YZnGe [P6₃/mmc], r2SCAN-relaxed structure; DFT (PBEsol); areal ballistic conductance for transport normal to the (0001) plane: 0.150 ×10¹⁵ S/m²; areal ballistic conductance for transport normal to the (101̄0) plane: 0.237 ×10¹⁵ S/m²; areal ballistic conductance for transport normal to the (112̄0) plane: 0.236 ×10¹⁵ S/m²; areal ballistic conductance for transport normal to the (101̄1) plane: 0.236 ×10¹⁵ S/m²
InGaZnO₄ in the amorphous phase, 96 O atoms, defect-free, melt-quenched sample 3; r2SCAN meta-GGA (remark: not checked against measurements; a learned potential made the glass); mean initial-state O 1s core-level shift (CLS) of the 5 sites with 2 In and 2 Zn nearest neighbours, relative to the mean binding energy of all O sites: -0.22 eV; mean initial-state O 1s core-level shift (CLS) of the 8 sites with 3 In and 1 Zn nearest neighbours, relative to the mean binding energy of all O sites: 0.07 eV; mean initial-state O 1s core-level shift (CLS) of the 11 sites with 1 In and 2 Ga nearest neighbours, relative to the mean binding energy of all O sites: 0.09 eV; avg. O 1s ΔBE vs. overall mean (initial state, 4 sites bonded to 1 In + 2 Ga + 1 Zn): 0.10 eV; avg. O 1s ΔBE vs. overall mean (initial state, 11 sites bonded to 1 In + 1 Ga + 1 Zn): -0.18 eV; avg. O 1s ΔBE vs. overall mean (initial state, 14 sites bonded to 1 In + 1 Ga + 2 Zn): 0.17 eV
hydroxylated monoclinic ZrO2(-111), with 2.3 terminal OH, 2.3 bridging OH and 2.3 H2O per nm², surface O atom (bonded to 2 H and Zr; donating an H bond to O; level with the surface's top heavy atom; one of 3 alike); r2SCAN ΔSCF on r2SCAN+rVV10 geometries (remark: its lab check passed, but had no case like this); O 1s BE (vs. E_vac, one-point calibration to experiment): 537.91 eV; EB(O 1s) − EB(substrate O 1s): 3.41 eV; initial-state part of BE(O 1s) − BE(substrate O 1s): 1.30 eV; O 1s core-level shift from the substrate line (final-state part only): 2.11 eV
Cr(C₆H₅N₃)(OH)(H₂O)₄²⁺ (aq), octahedral, quartet, ligand bound by 1 ring N, protonated at ring N; ligand, in any protonation state: benzotriazole; B3LYP-D4/C-PCM with no outer waters; bond distance from Cr to the endocyclic N atom of the ligand: 2.047 Å; d(Cr–OH): 1.854 Å; shortest chromium–water bond length: 2.023 Å; longest Cr–OH2 bond length: 2.083 Å
SiH₂I* → SiHI* + H* on the Si-terminated NiSi₂(111) surface; r2SCAN+rVV10//rev-vdW-DF2 (remark: the same calculation in rev-vdW-DF2 missed its lab check); forward activation barrier from the adsorbed reactant: 0.76 eV
ionizing collision of an electron with a free C₅F₁₂ molecule producing CF₃CFCF₂CF₂CF₃ + F⁺ + 2e, parent molecule: perfluoropentane; PBE0-D3(BJ)//ωB97X-D3(BJ); 0 K thermochemical limit for the reaction: 22.13 eV
Ca-substituted perovskite SrTiO₃ (4 Ca on Sr sites per 8 formula units), one quasi-random cell, (110) film clamped to the lattice of SrRuO3, space group Pm, pseudocubic axes a ≤ b; DFT-LDA (remark: not checked against measurements; functionals give different space groups; for one orientation of the dopants); lattice parameter a: 3.803 Å; b: 3.859 Å; unit-cell dimension c: 3.864 Å; volume per formula unit: 56.70 Å^3
beta-gallium(III) oxide, P_O, charge 0, spin 1/2, on the O site with 3 Ga at a mean 1.91 Å, about Cs symmetry, nucleus: Ga with 3 O at 1.83 to 1.84 Å and 1 P at 2.20 Å, 2.2 Å from the atom with the most spin; HSE06 hybrid DFT (remark: this charge is never the stable one); nuclear quadrupole coupling constant (NQCC) of gallium-69: 6.78 MHz; electric field gradient asymmetry parameter: 0.17; Voronoi atomic spin population ρ: 0.011 electrons; PAW-sphere s spin population of the atom: -0.003 electrons; p contribution to the site's PAW-sphere spin magnetisation: -0.002 electrons; Nd↑ − Nd↓ in the atom's PAW sphere: 0.005 electrons
amorphous In2O3, O atom (bonded to 3 In; 3.67 Å from the defect) at interstitial H (charge -1; as a hydroxyl; nearest metals In at 2.5 Å, In at 2.5 Å, In at 2.6 Å, In at 2.8 Å and In at 2.8 Å); r2SCAN meta-GGA (remark: such values missed their lab check; a learned potential made the glass; it may ionize in a larger cell; metals trap two of the electrons, and in HSE06 such forms are almost never as stable as charge +1; includes a lasting rearrangement of the glass); electric quadrupole coupling constant C_Q of the O-17 nucleus: 4.83 MHz; quadrupolar asymmetry parameter ηQ: 0.45
Br-terminated Si(111) (one Br per surface Si atom), etch step (*Si)3SiBr + H2O(g) → (*Si)2SiBr(OH) + *SiH (H2O breaking the Si-Si back bond), A_cell = 1.15 nm²; r2SCAN+rVV10 (remark: not checked against measurements); E_ads = E(surface + reactant) − E(surface) − E(reactant): -0.08 eV; product energy relative to the separated reactants: 0.73 eV
pristine Cu(111), ordered monolayer of the alcohol C4H10O (R-OH → RO* + ½ H2, R = butyl), 4.55 × 10¹⁴ molecules/cm², 1 per cell; BEEF-vdW on rev-vdW-DF2 geometries (remark: this kind of calculation missed its lab check; such changes were mostly too negative); coating-induced work function change: -1.50 eV
dissociation of cyclo[CH₂CH₂CH₂CHCHCH]* into chd* and H* on the Mo(321) surface, chd: 1,3-cyclohexadiene; rev-vdW-DF2 (remark: not checked against measurements); reaction energy for separately adsorbed reactants and products: -0.53 eV
an adlayer of CH3 on Ir(111), 1.03 nm² cell; RPBE//rev-vdW-DF2; mean adsorption energy (per adsorbate, negative for favorable adsorption) at a surface density of 1.0 nm⁻²: -1.69 eV; mean adsorption energy (per adsorbate, negative for favorable adsorption) at a surface density of 3.9 nm⁻²: -1.68 eV; mean adsorption energy (per adsorbate, negative for favorable adsorption) at a surface density of 5.8 nm⁻²: -1.59 eV; mean adsorption energy (per adsorbate, negative for favorable adsorption) at a surface density of 7.8 nm⁻²: -1.48 eV; mean adsorption energy (per adsorbate, negative for favorable adsorption) at a surface density of 8.7 nm⁻²: -1.33 eV; mean adsorption energy (per adsorbate, negative for favorable adsorption) at a surface density of 9.7 nm⁻²: -1.19 eV
C at the Ir(111)/TiN(001) coincidence interface, one impurity atom per 1.02 nm², near-coincidence match of 16:11 surface cells, in-plane rotation 4.3°, misfit accommodated by straining TiN 3.6% and 0.3%; r2SCAN meta-GGA (remark: this method missed its lab check; an idealized interface, with no sites tried inside the TiN); Rice-Wang change in cleavage work per impurity atom (negative when embrittling), impurity left on the Ir side of the cleaved interface: -0.11 eV; W_sep(segregated) − W_sep(clean), solute on the Ir free surface: -0.02 J/m^2
gas-phase DEA channel Rh(CO)(NO) + e⁻ → Rh(CO)⁻ + NO; PBE0-D3(BJ)//ωB97X-D3(BJ) (remark: not checked against measurements); 0 K thermochemical limit for the reaction: 1.12 eV
disilicon dinitride oxide [Cmc2₁], V_Si, spin magnetic moments of 0 and 1 μB in charge states -2 and -3, respectively, metastable in charge state -2; HSE06 hybrid DFT (remark: a lower electronic state was found; other motions may carry the capture; the carrier changes its orbital on the way; one vibration describes it poorly; such barriers missed their lab check, and real ones can be far lower); nonradiative hole capture barrier in the Marcus approximation, charge state -3 before capture: 0.05 eV
α-cristobalite SiO2(101) with 4.9 single silanols per nm², band of the antisymmetric Hf-O stretch of OH bonded to Hf (one mode per cell) at the reacting site before the step Hf-O-H* + SiH3(NiPr2) → Hf-O-SiH3* + HNiPr2 (earlier: HfCl4 binds at O-H and loses Cl as HCl, then H2O replaces the grafted group's Cl with OH, releasing HCl (three times)), 1.6 nm² cell; rev-vdW-DF2 (remark: not checked against measurements; less sure, as it couples to atoms that were held); IR intensity per cell from the dynamic dipole normal to the surface: 0.4 km/mol
oxygen vacancy in amorphous In–Zn–O (In:Zn = 1:1), N = 162 atoms, sample 6, EF − E_CBM = 0, with respect to ½O₂; HSE06 hybrid DFT (remark: a learned potential made the glass; not checked against measurements); formation plus migration energy for long-range diffusion, from the lowest-energy site, charge state +2: 3.12 eV
w-ZnO:Mg with Mg at 25% of cation sites, located in every other (0001) cation plane, stress-free Zn₃₆Mg₁₂O₄₈ supercell, coherent polarization reversal via the layered hexagonal structure; DFT-LDA (remark: the same calculation in r2SCAN+rVV10 missed its lab check; real films switch at far lower fields); ideal coercive field from the steepest point of the switching energy profile, forward: 15.3 MV/cm; backward intrinsic coercive field (maximum-slope estimate from the switching path): 15.3 MV/cm
(0001) face of beta-Si₃N₄ carrying 6.0 NH₂ sites and 6.0 NH sites per nm², band of the N-H stretch of hydrogen-bonded NH bonded to Hf and Si (one mode per cell) at the reacting site after the step N-H* + Hf(MeCp)2Me(OMe) → N-Hf(MeCp)2(OMe)* + CH4, 1.5 nm² per periodic cell; r2SCAN+rVV10 (remark: the product may have lower forms); bond length averaged over the stretching bonds: 1.027 Å; Cartesian force constant of the bonded pair projected onto the bond axis: 36.0 eV/Å²; hydrogen-bonding distance r(H···N): 2.05 Å
interstitial hydrogen near the interface between amorphous Al₂O₃ and the underlying amorphous In₃GaZn₂O₈, 0.5 Å deep in the amorphous Al₂O₃ measured from interface #2, number of bonds: 1 to O for charge +1 e, 1 to In and 1 to Zn for charge -1 e; HSE06 hybrid DFT (remark: one site in one model; its depth differs with its charge; this method missed its lab check); spacing of the (q/q−1) and (q+1/q) charge transition levels, U_eff = ε(q/q−1) − ε(q+1/q), at q = 0: -4.75 eV
loss of OH⁺ from gaseous Sc(OH)₃⁺ to leave neutral Sc(OH)₂; ωB97M-V//ωB97X-D3(BJ) (remark: not checked against measurements); dissociation energy (T = 0 K): 8.31 eV
gas-phase reaction Ag(OEt) → AgH + MeCHO; CCSD(T)//PBE0-D3(BJ) (remark: not checked against measurements); one-step enthalpic barrier at 298 K: 111.4 kJ mol⁻¹
gas-phase ligand exchange SiH3N(CH3)2 + AlH3 → SiH4 + AlH2(N(CH3)2); ωB97X-D3(BJ); ΔS_rxn at 298 K and 1 bar: -16.9 J/(mol K); ΣZPE(products) − ΣZPE(reactants): 3.6 kJ mol⁻¹
tantalum [Im3̄m], exchange of a solute Al atom with a neighboring Ta vacancy, jump vector (0.5, 0.5, 0.5) in fractional coordinates, jump length 2.86 Å; r2SCAN meta-GGA (remark: not checked against measurements); migration barrier: 0.76 eV
monoclinic hafnia [P2₁/c], Zr_Hf, neutral, defect concentration 1 × 10²⁰ cm⁻³; PBEsol (partly with r2SCAN force constants) + T-matrix and Boltzmann transport (remark: the same calculation in r2SCAN missed its lab check; the host's anharmonic force constants fit less well than usual); average phonon-defect scattering rate at 1.5 THz due to force-constant changes only: 0.017 ns⁻¹; average phonon-defect scattering rate at 2 THz due to force-constant changes only: 0.050 ns⁻¹; average phonon-defect scattering rate at 3 THz due to force-constant changes only: 0.28 ns⁻¹; average phonon-defect scattering rate at 4 THz due to force-constant changes only: 0.66 ns⁻¹; average phonon-defect scattering rate at 6 THz due to force-constant changes only: 0.72 ns⁻¹; average phonon-defect scattering rate at 8 THz due to force-constant changes only: 3.5 ns⁻¹
Ru in place of one Si atom 4.2 Å below the Ru/Si-terminated CsCl-type RuSi(110) surface; BEEF-vdW on rescaled rev-vdW-DF2 geometries (remark: the same calculation in rev-vdW-DF2 missed its lab check on pure metals); ΔE_sub (Ru from Ru(s), Si to Si(s)): 2.83 eV
Ru [P63/mmc], free-standing 0.44 nm diameter [2-1-10] nanowire, 3 atoms per repeat; r2SCAN meta-GGA (remark: magnetic here, unlike the bulk, perhaps spuriously); average relaxation-induced bond strain with respect to the ideal as-cut geometry: -5.3 %; maximum internuclear distance across the wire: 2.3 Å
a-SiO₂ with OH:Si = 1:6 (Si₃₆O₇₅H₆ cell), one He atom, at the limiting aperture of a single model cell, centered 2.49 Å from the closest atom of the undeformed glass, with a nearest contact of 2.55 Å from diffusant He to network O; r2SCAN+rVV10 (remark: the glass is a bond-switching model); jump length across the barrier: 3.5 Å; maximum displacement of any glass atom between the initial and final states of the hop: 0.1 Å; saddle-point energy of that single hop relative to its higher-energy endpoint (lower-precision settings): 0.05 eV; activation energy for that single hop out of the deeper well (coarser computational settings): 0.10 eV
H-covered Si(001)-2×1, reaction GeH3SiH3(g) + H* → GeH3* + SiH4(g) (exchange with a surface group; the molecule's Ge atom gives one of its own H atoms to the leaving group, and takes the surface's) at a surface Ge atom next to Ge, 2.36 nm² cell; HSE06-D3(BJ)//r2SCAN+rVV10 with a ωB97M-V cluster correction (remark: not checked against measurements); barrier height ΔE‡ referenced to the adsorbed reactant state: 1.74 eV; barrier height measured from the separated reactants: 1.24 eV; backward activation energy from the adsorbed product complex: 1.95 eV; overall ΔE‡ including the desorption step (greatest rise from any state to any that follows it): 1.74 eV
glassy AlOF, reaction AlBr* + F* + SiBr4(g) → AlBr2* + SiFBr3(g) at a top Al atom (originally bonded to 4 F and 2 O), reconstructed surface, 1.39 nm² cell; HSE06-D3(BJ)//r2SCAN+rVV10 (remark: not checked against measurements; a state may be metastable; one site of one small amorphous model); reaction energy ΔE for taking up the ligand: -0.11 eV
amorphous multicomponent oxide with In, Ga and Zn cations in a mole ratio of 1:3:6, Zn atom (neighbours O at 1.96, 2.00 and 2.12 Å; H at 1.57 Å; nearest metal Zn at 2.73 Å; 1.57 Å from the defect) at an O vacancy holding two H (charge 0; as two H on metals; the missing O was bonded to 1 Ga and 3 Zn; nearest metals Zn at 2.0 Å, Zn at 2.1 Å, Ga at 2.6 Å, Zn at 2.8 Å and Zn at 3.3 Å); LAK ΔSCF on r2SCAN geometries (remark: not checked against measurements; a learned potential made the glass); ΔBE(Zn 2p) relative to the Zn mean in the defect-free film: 0.76 eV